Q: What does HSE06-D3(BJ) on r2SCAN+rVV10 geometries give for a parallel bilayer of InSe in AbbA AbbA stacking (P_⊥ = 8 GPa, sites bottom → top, anions uppercase) (remark: not checked against measurements; sensitive to the layer spacing, which this method didn't relax)?
A: The energy (enthalpy) relative to AbbA BccB stacking is 670.47 meV per unit cell.